Simulation summary

r²SCAN run on ordered Na0.5Li0.5NbO3 in R3, ε = -2.4% along [0001], all other strain components zero finished: mean electron effective mass = 1.47 electron masses
PBEsol+D3(BJ) run on ordered Cd0.25Hg0.75Br2 in P-42m finished: mean electron effective mass = 0.29 electron masses